Computed values

1. Al5P2As2Sb (I-4m2, No. 119): DFT (PBEsol) (remark: without LO-TO splitting) ω_max(Γ) 423 cm⁻¹
2. Al2Hf (P6/mmm, No. 191): LAK electronic density of states near the Fermi level (within about 0.4 eV) 0.447 states/eV per atom
3. Au4Ti (I4/m, No. 87), under uniaxial strain of +1.5% in the [100] direction: r2SCAN-L electronic density of states near the Fermi level (within about 0.2 eV) 0.720 states/eV per atom, total energy per atom referenced to zero strain 0.814 meV per atom, uniaxial normal stress (compression negative) 0.997 GPa
4. Zn2CuTi3 (P4mm, No. 99): DFT (PBEsol) wavenumber of the lowest-lying optical phonon at the Brillouin zone centre (negative if imaginary) 103.3 cm⁻¹
5. AlNiCuHf (P6_3mc, No. 186): MACE-MPA-0 (machine-learned potential) wavenumber of the lowest-lying optical phonon at the Brillouin zone centre (negative if imaginary) 83.77 cm⁻¹
6. V3ZrC4 (Pmmm, No. 47): DFT (r2SCAN) ΔEf -0.6 eV per atom
7. ZrTi2Se6 (R-3): rVV10 electronic density of states near the Fermi level (within about 0.2 eV) 0.260 states/eV per atom
8. tetragonal platinous sulfide: GFN1-xTB (tight binding) (remark: doubtful: it relaxed to a cell whose proportions differ from the given one's by over 8%; without LO-TO splitting) ω_max(Γ) 370 cm⁻¹
9. HfCuLiBr6 (R3, No. 146): RS-DDH computed bandgap energy 4.2 eV
10. Cu2LiSbS4 (I-42m, No. 121): WC (remark: doubtful: the gap is so narrow that the bands may be crossed or inverted) computed bandgap energy 0.1 eV
11. RhSrLiF6 (P312, No. 149): AM05 ΔEf -2.7 eV per atom
12. Ga5B2As4Sb3 (R3m): SevenNet-l3i5 (machine-learned potential) incompressibility 64 GPa
13. Ni2Ta (Cmmm, No. 65): DFT (r2SCAN) crystal density 12.87 g/cm³, average nearest-neighbor distance ⟨dNN⟩ 2.575 angstrom, average distance between Ni and its 12 nearest neighbours 2.622 angstrom
14. In2Se5 (I4/m, No. 87): MS-PBEl average volume per atom 30 Å³ per atom
15. Ga3AgP2Se2 (P-4m2, No. 115): PET-OMAD-S (machine-learned potential) modulus of rigidity (Hill average) 29.68 GPa, Young's modulus (Voigt–Reuss–Hill average) 77.57 GPa, C11 114.9 GPa, C12 31.14 GPa, C13 52.99 GPa, C33 98.17 GPa
16. In (indium metal) (Cmcm, No. 63): HSE12s electronic density of states near the Fermi level (within about 0.2 eV) 0.422 states/eV per atom